First-principles data

Within r²SCAN+rVV10, a full inhibitor layer of 1,3-diisopropylimidazol-2-ylidene (bound by IiPr → IiPr*) on bare Cu(111) (1.48 nm² cell, 1.3 molecules per nm²) is found to have a widest opening diameter with the most weakly bound molecule removed of 7.0 Å, a fractional surface coverage by the molecules' van der Waals spheres of 0.72, a largest gap diameter of 2.8 Å and a mean height of the topmost atoms of the molecules above the surface of 5.4 Å.